Simulation summary

Compound & Space group & Case & Theory & Remark & Result \\
\hline
CdCa$_{2}$Sb$_{2}$(010) slab & Pnma, no. 62 & 9.2 Å slab & HISS+SOC & doubtful: it includes the strain energy of another functional's geometry & E$_{surf}$ 0.84 J m⁻² \\
LaAcRb$_{2}$S$_{4}$ & P2/m, no. 10 & P$_{\mathrm{S}}$ (next to 2 Ac, 1 La and 3 Rb), on 1 of 16 sublattice sites & optB88-vdW & - & total spin moment m$_{s}$ of the cell 0.999 Bohr magnetons \\
Mn$_{5}$CuS$_{8}$ & I$\bar{4}$m2, no. 119 & - & HISS & - & maximum spin magnetic moment on a single atom 4.097 Bohr magnetons \\
ZrHf$_{2}$SiC$_{4}$ & P3m1, no. 156 & - & DFT (PBEsol) & - & minimum optical phonon frequency ω$_{min}$ at the Γ point (imaginary modes negative) 60.44 1/cm \\